{"formula": "RbBaLuF6", "sg": "P312", "xc": "r2SCAN", "net magnetization [Bohr magnetons per atom]": 0.00}